Computed values

Q: What does LAK give for Ta2Se5 (space group Cmmm, no. 65) (external pressure of 2 GPa) (remark: doubtful: the average over energy may be far from the value at the Fermi level itself, and can even change the other way)?
A: The density of electronic states g(E) within roughly 0.2 eV on either side of the Fermi level is 0.533 states/eV per atom.